- Pnma La2TiO5(001) on I-42d CuGaSe2(110): r2SCAN+rVV10 with HSE06 band edges valence-band offset (La$_{2}$TiO$_{5}$ minus CuGaSe$_{2}$) -2.54 eV, conduction-band offset (La$_{2}$TiO$_{5}$ minus CuGaSe$_{2}$) 1.19 eV